{"formula": "polar orthorhombic HfO₂ (space group 29) with cation-site Gd at 6.25% and compensating O vacancies on 1.56% of the O sublattice", "case": "(001) film, 0% biaxial strain, one Hf₃₀Gd₂O₆₃ SQS", "xc": "r²SCAN+rVV10", "effective coordination number of Gd": 6.4, "mean bond length of Gd [Å]": 2.290, "effective coordination number of Hf": 6.7, "mean bond length of Hf [Å]": 2.129, "effective coordination number of O": 3.4, "mean bond length of O [Å]": 2.134}
{"formula": "HBr-treated bixbyite In₂O₃(111) (bare before treatment, 1.7 HBr/nm² adsorbed)", "case": "1.78 nm² supercell", "xc": "r²SCAN+rVV10", "mean Bader charge before the modification (surface O bonded to 1 H of the added atoms) [e]": -1.24, "mean Bader charge after the modification (surface O bonded to 1 H of the added atoms) [e]": -1.26, "mean length of the intact back bonds to In before the modification (surface O bonded to 1 H of the added atoms) [Å]": 2.138, "mean length of the intact back bonds to In after the modification (surface O bonded to 1 H of the added atoms) [Å]": 2.315}
{"formula": "aqueous Hf(OH)₂F-OHf(OH)₃ + HCl reaction (Hf–O cleavage, HfO₂ cluster model)", "case": "1 M pre-complexed etchant, +3 explicit H2O, new metal-ligand bond forms first", "xc": "PBE0-D3(BJ)/SMD//B3LYP-D4", "remark": "this method missed its lab check; the metal has fewer neighbors than in many solids, so may react far more easily than its film; the metal may hold too few waters; ωB97M-V's barriers on metals are below measured ones; forms with a further bridge, which can be much lower, were left out", "Gibbs energy barrier at 25 °C (largest rise from the reactants or any minimum reached first) [kJ/mol]": 49.9, "log10 of the Eyring rate per bond in s⁻¹ (25 °C, 1 mol/L of preassociated etchant)": 4.0}
{"formula": "amorphous indium gallium zinc oxide with an atomic ratio of In:Ga:Zn = 3:1:1", "case": "O atom (bonded to 2 In and 1 Ga at 1.83 to 2.13 Å), pristine structure from quench run 1", "xc": "r2SCAN meta-GGA", "remark": "such values missed their lab check; a learned potential made the glass", "quadrupole coupling C_Q of ¹⁷O [MHz]": 5.17, "field-gradient asymmetry η": 0.38}
{"formula": "elementary step COH* + * → CO* + H* on θ-CuAl₂(001) with Al termination", "xc": "rev-vdW-DF2", "O-H distance in the transition state (breaking bond) [Å]": 1.38, "magnitude of the transition state's imaginary frequency (rigid slab) [cm-1]": 1222, "net Bader charge on the adsorbate in the transition state [e]": -2.38, "zero-point correction to the forward barrier [eV]": -0.18}
{"formula": "a-InGaZnO₄ surface, OH coverage 6.9 nm⁻²", "case": "reaction O-H* + Ta(NtBu)(NEt2)3 → O-Ta(NtBu)(NEt2)2* + HNEt2 (first ligand exchange), 1.16 nm² supercell", "xc": "r²SCAN+rVV10", "remark": "this method missed its lab check on barriers; crowded by its periodic images; one patch of a glass that a learned potential made", "activation barrier (from the adsorbed state) [eV]": 0.17, "transition-state energy (relative to the separated reactants) [eV]": -1.43, "reverse barrier (from the adsorbed products) [eV]": 0.18}
{"formula": "the gas-phase dissociation Ge(OH)(hfac) → Ge(OH) + hfac", "case": "hfac: hexafluoroacetylacetonato", "xc": "B2GP-PLYP-D3(BJ)//ωB97X-D3(BJ)", "remark": "not checked against measurements", "bond dissociation energy at 0 K [eV]": 4.42}
{"formula": "α-PbO₂-structured TiO₂ with 2 Er replacing Ti and 1 vacant O site for every 8 formula units", "case": "most stable arrangement identified, P1 cell fully relaxed at 0 GPa", "xc": "r²SCAN+rVV10", "remark": "not checked against measurements; the α-PbO2-type cell is probably only metastable; the α-PbO2-type cell is partly reconstructed; the α-PbO2-type cell's phonons weren't tested", "mean bond length of Ti [Å]": 1.927, "effective coordination number of Ti": 5.2, "mean bond length of Er [Å]": 2.272, "effective coordination number of Er": 6.8}
{"formula": "gas-phase dissociation Te(NMe2) → Te + NMe2", "xc": "PBE0-D3(BJ)//ωB97X-D3(BJ)", "remark": "not checked against measurements", "bond dissociation energy at 0 K [eV]": 1.89}
{"formula": "amorphous indium gallium zinc oxide with an atomic ratio of In:Ga:Zn = 3:1:2", "case": "In atom (bonded to 6 O; 3.87 Å from the defect) at interstitial H (charge +1; as a hydroxyl; nearest metals Zn at 2.3 Å, Ga at 2.4 Å, Zn at 2.7 Å, In at 2.8 Å and Ga at 2.9 Å)", "xc": "HSE06 on r²SCAN geometries", "remark": "such values missed their lab check, which had only other elements; a learned potential made the glass", "quadrupole coupling C_Q of ¹¹⁵In [MHz]": -235}
{"formula": "a Si dangling bond (backed by three Si) with added Cl near the interface of nitrided SiO2 on Si(001)", "case": "1.4 Å into the Si from interface 1", "xc": "HSE06 hybrid DFT", "remark": "one site in one model; the site was built around H, so may be tight; a lower structure may be missing; not checked against measurements", "binding energy (positive if bound) relative to a free Cl atom (charge 0 before and after) [eV]": 3.78, "binding energy (positive if bound) relative to a free Cl atom (Fermi level at the VBM of Si) [eV]": 3.78, "binding energy (positive if bound) relative to a free Cl atom (Fermi level at mid-gap of Si) [eV]": 3.78, "binding energy (positive if bound) relative to a free Cl atom (Fermi level at the CBM of Si) [eV]": 3.47}
{"formula": "the reaction Al(CH2CHCH2)(N(CH3)2)2* → Al(CH2CHCH2)(N(CH3)2)* + N(CH3)2* on Al/Rh-terminated RhAl(110)", "xc": "harmonic transition-state theory on rev-vdW-DF2", "remark": "this method missed its lab check on barriers", "log10 of the forward rate constant in s⁻¹ (200 °C)": 5.0, "log10 of the forward rate constant in s⁻¹ (300 °C)": 6.7, "log10 of the forward rate constant in s⁻¹ (400 °C)": 7.8, "log10 of the backward rate constant in s⁻¹ (300 °C, per site at unit coverages)": 7.3, "log10 of the reaction probability per collision from the gas (300 °C)": 0.0}
{"formula": "bare NiAl(110)", "case": "C atom (bonded to 3 H and N; C-N 1.47 Å; one of 6 alike) of intact adsorbed Ti(NMe2)4, coverage 1.08 per nm²", "xc": "r²SCAN on r²SCAN+rVV10 geometries", "Bader charge of C (ground state) [e]": 0.29, "Bader charge of C (with the core hole, counting its charge) [e]": -0.79, "adsorbate's gain of Bader electrons with the core hole (which overstates the charge transfer)": 0.54, "range of the initial-state C 1s shifts over the like atoms (highest less lowest) [eV]": 0.15}
{"formula": "amorphous HfO₂ with 6.7×10¹⁴ OH/cm²", "case": "reaction O-H* + Hf(NMe2)4 → O-Hf(NMe2)3* + HNMe2 (Hf(NMe2)4 = tetrakis(dimethylamido)hafnium) at a full inhibitor layer of butylphosphonic acid (bound by BuPO3H2 + OH* → PC4H10O3* + H2O; 3.3 per nm²), less one molecule per cell,, 1.19 nm² surface unit cell, gas-phase pressure of 10 Pa", "xc": "transition-state theory on ωB97M-V//r²SCAN+rVV10", "remark": "not checked against measurements; one patch of a glass that a learned potential made; other bonds change too; with estimated vibrations", "log10 of the reverse rate constant in s⁻¹ (250 °C)": -4.9}
{"formula": "[Zn(C₂H₃N₃)₂(H₂O)₄]2+ (solvent: water)", "case": "octahedral, singlet, ligand bound by 2 ring N, protonated at ring N ×2; ligand, in any protonation state: 1,2,4-triazole", "xc": "ωB97M-V/SMD//B3LYP-D4 with no outer waters", "HOMO energy [eV]": -10.593, "LUMO energy (may be a diffuse state) [eV]": 0.425, "continuum solvation energy [kJ/mol]": -732.2, "dipole moment (about the center of mass) [D]": 1.51}
{"formula": "wurtzite Al0.75Sc0.25N with Be on 8.33% of the cation sites and O on 8.33% of the anion sites", "case": "stress-free, one quasi-random Al32Sc12Be4N44O4 cell, single domain", "xc": "HSE06 hybrid DFT", "remark": "the same calculation in r2SCAN+rVV10 missed its lab check", "piezoelectric constant d33 [pm/V]": 16.0, "piezoelectric constant d31 [pm/V]": -5.7, "piezoelectric constant d15 [pm/V]": -2.1, "piezoelectric constant d33,f of a clamped film (along c) [pm/V]": 10.15}
{"formula": "wurtzite AlN with Sc on 27.1% of the cation sites", "case": "(0001) film at +1% biaxial strain, one quasi-random Al35Sc13N48 cell", "xc": "r²SCAN+rVV10", "remark": "not checked against measurements", "static permittivity perpendicular to c (at fixed strain)": 9.27, "static permittivity along c (at fixed strain)": 12.75}
{"formula": "hexagonal Lu₃NiGa₅", "sg": "P-62m, No. 189", "case": "r²SCAN geometry", "xc": "r²SCAN + Boltzmann transport with a constant relaxation time", "remark": "this method missed its lab check on Hall coefficients for a constant mean free path; the mean Hall coefficient's sign depends on the scattering that is assumed", "ordinary weak-field Hall coefficient at 295 K (negative if electron-like) (field along a) [×10⁻¹⁰ m³/C]": 5.87, "ordinary weak-field Hall coefficient at 295 K (negative if electron-like) (field along c) [×10⁻¹⁰ m³/C]": -1.84, "ordinary weak-field Hall coefficient at 295 K (negative if electron-like) (averaged over directions) [×10⁻¹⁰ m³/C]": 3.30}
{"formula": "WSi2", "sg": "I4/mmm", "case": "randomly placed interstitial O atoms, 3.2 per 100 lattice sites", "xc": "DFT (PBEsol)", "density [g/cm³]": 9.78, "volume change from the perfect crystal with as many sites (uncertain by 0.5 points or more) [%]": 2.4}
{"formula": "yttrium-doped wurtzite Al₀.₆₇Sc₀.₃₃N (8.33% of cation sites)", "case": "no applied stress, one SQS realization with cell contents Al₂₈Sc₁₆Y₄N₄₈", "xc": "DFT-LDA", "remark": "the same calculation in r2SCAN+rVV10 missed its lab check", "electromechanical coupling kt² [%]": 27.1}
{"formula": "F-terminated Si(111) with one F per top-layer Si atom", "case": "etch step (*Si)3Si• + COF2(g) → (*Si)3SiF + COF(g) (the dangling bond taking F from COF2), 1.15 nm² supercell", "xc": "rev-vdW-DF2//r²SCAN+rVV10", "remark": "not checked against measurements", "adsorption energy before reaction (negative if bound) [eV]": -0.23, "reaction energy (from the separated reactants to the separated products) [eV]": -0.40, "reaction energy (from the separated reactants to the adsorbed products, before desorption) [eV]": -0.51, "desorption energy of the gaseous product [eV]": 0.11}
{"formula": "gaseous BrF", "case": "name: bromine monofluoride", "xc": "ωB97M-V//ωB97X-D3(BJ)", "Br 4p share of the orbital emptied by vertical ionization [%]": 86, "F 2p share of the orbital emptied by vertical ionization [%]": 14, "root-mean-square radius of the orbital emptied by vertical ionization [Å]": 1.3}
{"formula": "the reaction Ta(HF)NF* → TaNF* + HF* on N-terminated ε-TaN(10-11)", "xc": "harmonic transition-state theory on rev-vdW-DF2", "remark": "this method missed its lab check on barriers; freeing the products takes more than this barrier; a reactant or product has no intact minimum", "log10 of the forward rate constant in s⁻¹ (200 °C)": 8.8, "log10 of the forward rate constant in s⁻¹ (300 °C)": 9.6, "log10 of the forward rate constant in s⁻¹ (400 °C)": 10.1}
{"formula": "P42/nmc tetragonal Hf₀.₅Zr₀.₅O₂, Gd on 12.5% of cation sites, compensating O vacancies on 3.12% of O sites", "case": "no applied stress, one SQS realization with cell contents Hf₁₄Zr₁₄Gd₄O₆₂", "xc": "HSE06 hybrid DFT", "remark": "not checked against measurements; the tetragonal cell is distorted, and is tetragonal only on average; nearer to cubic than to tetragonal", "shortest edge of the pseudocubic cell [Å]": 5.129, "middle edge of the pseudocubic cell [Å]": 5.143, "longest edge of the pseudocubic cell [Å]": 5.144}